Simulation summary

At the HSE level, the (11-20) face of PtPd<sub>2</sub>Ge<sub>4</sub> [R-3m] (9.8 Å slab) (remark: doubtful: it includes the strain energy of another functional's geometry) shows a specific surface energy of 0.97 J/m2.
According to OFR2, the (111) surface of L12 TiAl3 [Pm-3m] (11.4 Å film) has a specific surface energy of 1.06 J/m2.
According to HISS, the (100) face of NbNi<sub>2</sub>Si<sub>2</sub> [I4/mmm] (7.2 Å slab) (remark: doubtful: it includes the strain energy of another functional's geometry) has a specific surface energy of 2.79 J/m2.
According to HSE, the (110) face of La<sub>5</sub>AgIn<sub>4</sub> [P4/mmm] (10.4 Å slab) (remark: doubtful: it includes the strain energy of another functional's geometry) has a specific surface energy of 0.76 J/m2.